Computed values

[r²SCAN] a Ga dangling bond (backed by two As and one O) near the interface of Al2O3 on cation-terminated In0.5Ga0.5As(001), 0.5 Å into the In0.5Ga0.5As from interface 1, the upper cation-terminated (001) face of In0.5Ga0.5As against Al2O3, total charge 0, reaction: Ga-H + HF → Ga-F + H2 (remark: one path at one site in one model; not checked against measurements): energy of the initial state relative to the neutral passivated site alone and HF in the gas = -0.38 eV, energy of the transition state relative to the neutral passivated site alone and HF in the gas = -0.02 eV, energy of the final state relative to the neutral passivated site alone and HF in the gas = -0.97 eV, reaction energy from separated reactants to separated products = -0.97 eV
[r²SCAN] near-interface Ge dangling bond with two Si and one Ge back-bonds at SiO₂ on strain-relaxed Si₀.₅Ge₀.₅(001), 0.5 Å into the Si0.5Ge0.5 from interface 2, total charge 0, reaction: Ge-H + HF → Ge-F + H2 (remark: one path at one site in one model; not checked against measurements): energy of the initial state relative to the neutral passivated site alone and HF in the gas = -0.03 eV, energy of the transition state relative to the neutral passivated site alone and HF in the gas = 1.43 eV, reaction energy from separated reactants to separated products = -0.31 eV